Computed values

Compound  Symmetry  Case  Functional  Remark  Isotropic ¹¹⁵In hyperfine coupling a [MHz]  Axial ¹¹⁵In hyperfine coupling b (A∥ = a + 2b) [MHz]
bixbyite In2O3  Ia-3  Ge on In's site next to interstitial F, charge +1, spin 1/2, on the In site with 6 O at a mean 2.18 Å, about C1 symmetry, nucleus: In with 6 O at 2.10 to 2.37 Å, 2.37 Å from the atom with the most spin  HSE06  a lower, rearranged state exists; the isotropic part lacks core polarization  -35.3  -1.56